Simulation summary

crystal & symmetry & theory & remark & excess enthalpy over a mechanical mixture of R3 NaLa2TaO6 and R3 NaLa2TaS6 [meV/atom] \\
\hline
NaLa2TaS4O2 & P1, triclinic & DFT-r2SCAN & doubtful: the cell and its end members may not have kept one structure & -57.70 \\